Simulation summary

Ta diffusion along the Σ = 5 symmetrical [001] tilt boundary on the (210) plane in body-centred cubic Mo | GGA-PBEsol (remark: the same calculation in r2SCAN missed its lab check) | substitutional Ta energy relative to the most stable Ta site there: 0.00 eV | interstitial or interstitialcy Ta defect energy, with the most stable Ta state there as zero: 2.05 eV